Calculated properties

crystal & space group & case & method & remark & result \\
\hline
ruthenium silicide (RuSi) & Pm-3m & random distribution of silicon vacancies, Si-site fraction 6%, overall site fraction 2.8/100 & LDA on PBEsol geometries & - & density of states at the Fermi level 0.21 states/(eV atom) \\
gaseous Ga(OH)2 & - & name: dihydroxogallium & r2SCAN-D4//ωB97X-D3(BJ) & not checked against measurements & vertical ionisation energy (VIE) 8.83 eV; first adiabatic ionization energy 7.91 eV; electron affinity at the fixed neutral geometry 1.45 eV; EA_ad 1.93 eV; vertical photodetachment energy of the anion 2.34 eV \\
Mg-doped polar orthorhombic ZrO$_{2}$ (Pca2₁) with Mg on 3.12% of cation sites and charge-compensating vacancies on 1.56% of O sites & - & biaxially strained (-1%) (001) film, one Zr$_{31}$MgO$_{63}$ special quasi-random supercell, monodomain state, direction 1 the long axis and direction 3 the polar axis, with P measured from fluorite & r2SCAN+rVV10 & not checked against measurements & d33,f (clamped film, out-of-plane) -2.87 pm/V \\
amorphous Ga$_{2}$O$_{3}$ & - & O atom (of a hydroxyl; neighbours Ga at 1.85 Å (which has 4 O), Ga at 1.94 Å (5 O); H at 1.008 Å; 1.01 Å from the defect) at interstitial H (charge +1; as a hydroxyl; nearest metals Ga at 2.2 Å, Ga at 2.3 Å, Ga at 2.6 Å, Ga at 2.9 Å and Ga at 2.9 Å) & r2SCAN with half a core hole & such values missed their lab check; a learned potential made the glass; includes a lasting rearrangement of the glass & O K-edge XANES onset shift (same atom, with defect minus without) 1.63 eV; O K-edge XAS centroid shift vs. the same atom in the defect-free structure 1.48 eV \\
a-HfO$_{2}$/a-InGa$_{3}$Zn$_{2}$O$_{8}$ interface with a nearby oxygen vacancy & - & 2.0 Å into the amorphous HfO2 from interface 2, total charge +2, reaction: H in the O vacancy + H on a nearby anion → the vacancy + H2 & HSE06 hybrid DFT & one path at one site in one model; not checked against measurements & energy of the transition state relative to the final state 0.09 eV \\
Ba-doped polar orthorhombic Hf$_{0.5}$Zr$_{0.5}$O$_{2}$ (Pca2₁) with Ba on 6.25% of cation sites and charge-compensating vacancies on 3.12% of O sites & - & biaxially strained (+2%) (001) film, one Hf$_{15}$Zr$_{15}$Ba$_{2}$O$_{62}$ special quasi-random supercell, monodomain state, direction 1 the long axis and direction 3 the polar axis, with P measured from fluorite & DFT (PBEsol) & not checked against measurements & C11 218 GPa; C22 284 GPa; C33 294 GPa; C23 81 GPa; C13 62 GPa; C12 54 GPa \\
H-passivated Si(100)-2×1 (one H on every dimer atom) after H-to-Cl exchange at an areal density of 5.1 nm⁻² & - & recoil ejection of Cl from the surface, Cl recoil perpendicular to and away from the surface, outermost site, 1 Cl–Si surface bond, cell area 1.18 nm², 0 K & r2SCAN molecular dynamics & not checked against measurements & estimated residual outward kinetic energy of Cl after escape, for a recoil energy of 5.07 eV 0.11 eV; estimated residual outward kinetic energy of Cl after escape, for a recoil energy of 6.029 eV 1.33 eV \\
180° domain wall on the (110) plane in tetragonal BaTiO$_{3}$ & - & ε$_{11}$ = ε$_{22}$ = -3%, P ∥ x$_{3}$ & r2SCAN+rVV10 & this method missed its lab check & domain wall width 2ξ from a tanh fit 3.0 Å \\
amorphous phase of In-Ga-Zn-O with 3:1:2 cation stoichiometry & - & O atom (bonded to 3 In; 3.99 Å from the defect) at interstitial H (charge -1; as H on metal; nearest metals In at 1.8 Å, In at 2.0 Å, In at 2.8 Å, In at 3.0 Å and In at 3.4 Å) & r2SCAN meta-GGA & not checked against measurements; a learned potential made the glass; usually not the lowest form at this charge; includes a lasting rearrangement of the glass; without the cell's charged background, about 0.2 eV higher per unit of positive charge; with the core hole its sign may differ & O 1s binding energy shift without final-state effects, relative to the O average in the defect-free film -0.59 eV; O 1s BE shift (initial state only, same atom, defective minus pristine) -0.18 eV \\
a free-standing (101) film of 8 cation layers cut from polar orthorhombic (Pca21) HfO2 & - & polar axis c, bare & one-shot HSE06 on r2SCAN+rVV10 orbitals and geometries & not checked against measurements; includes the effect of the field from its faces' net charge; it may have no barrier to the lower form; only metastable & surface excess energy per unit area relative to the parent crystal, averaged over both sides 1.931 J/m²; total energy relative to the bulk m-phase (P21/c) 620.2 meV per cation \\
atomic Cl adlayer on Mo(110) & - & A = 1.12 nm² & rev-vdW-DF2 & - & eΦ at an adsorbate coverage of 10.7 per nm² 4.54 eV; mean Bader charge per adsorbate at 10.7 per nm² -0.54 e; eΦ at an adsorbate coverage of 11.6 per nm² 4.81 eV; mean Bader charge per adsorbate at 11.6 per nm² -0.51 e; eΦ at an adsorbate coverage of 12.5 per nm² 5.52 eV; mean Bader charge per adsorbate at 12.5 per nm² -0.49 e \\
native copper oxide, modeled as Cu$_{2}$O(100) with 5.6 bridging OH groups per nm², versus amorphous SiO$_{2}$ with 4.1 OH groups per nm² & - & initial uptake of tricarbonyl(trimethylenemethane)ruthenium after the inhibitor acetylacetone (enol) (100 Pa; a full layer wherever it stays), precursor pressure of 10 Pa & transition-state theory on rev-vdW-DF2//r2SCAN+rVV10 (no better than guessing on published processes) & this method missed its lab check on sticking probabilities; first steps on ideal surfaces, not a film's selectivity; one patch of a glass that a learned potential made; the reference surface relaxed to a lower form; the slab has a lower form; this approach missed its lab check on selectivity; uptake on oxidised Cu is rough & log10 of the uptake rate ratio, surface-oxidized Cu versus SiO$_{2}$, 150 °C -19.0 \\
amorphous indium gallium oxide with an atomic In:Ga ratio of 1:5 & - & 15 O atoms (those within 4 Å of the defect) at an O vacancy holding one H (charge -1; as H on metal; the missing O was bonded to 1 In and 3 Ga; nearest metals Ga at 1.5 Å, Ga at 2.1 Å, Ga at 2.1 Å, In at 2.3 Å and In at 3.5 Å) & r2SCAN meta-GGA & not checked against measurements; a learned potential made the glass; metals trap two of the electrons, and in HSE06 such forms are almost never as stable as charge +1; without the cell's charged background, about 0.2 eV higher per unit of positive charge & mean O 1s ΔBE (initial state, same atoms, defective minus defect-free) -0.11 eV \\
amorphous Ga-Zn oxide (Ga:Zn = 1:2) & - & O atom (neighbours Ga at 1.83 Å (which has 4 O), Zn at 1.90 Å (5 O), Zn at 1.94 Å (4 O); 2.51 Å from the defect) at interstitial H (charge 0; as H on metal; nearest metals Zn at 1.7 Å, Zn at 1.9 Å, Zn at 2.9 Å, Zn at 3.0 Å and Ga at 3.1 Å) & HSE06 on r2SCAN geometries & a learned potential made the glass; this form is never the stable one in HSE06 & s-like net spin within the atom's PAW radius 0.005 electrons; atomic p spin population (PAW sphere) 0.174 electrons \\
baddeleyite-type (P21/c) ZrO$_{2}$ with 1.56% of O sites left empty and no charge compensation of the vacancies & - & Zr$_{32}$O$_{63}$ supercell in its lowest-energy orientation, clamped to the +2% biaxially strained (111) plane of the polar phase & r2SCAN meta-GGA & not checked against measurements & pseudocubic lattice parameter, shortest axis 4.984 Å; intermediate axis length of the pseudocubic unit cell 5.141 Å; longest pseudocubic axis 5.352 Å \\
a-HfO$_{2}$-coated a-SiO$_{2}$ & - & O atom (bonded to 4 Hf at 2.07 to 2.31 Å; 5.6 Å into the amorphous HfO2 from the interface) in a stack & HSE06 ΔSCF & atoms' shifts narrowly missed their lab check; one small model of the interface & core-level shift (CLS) of O 1s from its mean binding energy at interior sites of the amorphous HfO$_{2}$ -0.07 eV \\